DFT results

When an O atom (bonded to 3 Ga; 3.43 Å from the defect) at an O vacancy with one H 2.5 Å away (charge -1; as H on metal; the missing O was bonded to 2 Ga and 2 Zn; the metals nearest to the vacant site are Zn at 1.6 Å, Ga at 2.1 Å, Ga at 2.2 Å, Zn at 2.4 Å and Ga at 3.6 Å) in a-Ga-Zn-O (cation ratio Ga:Zn = 2:1) is calculated with LAK on r2SCAN geometries (remark: such values missed their lab check; a learned potential made the glass; metals trap two of the electrons), the C_Q (e²qQ/h) of ¹⁷O is 6.19 MHz.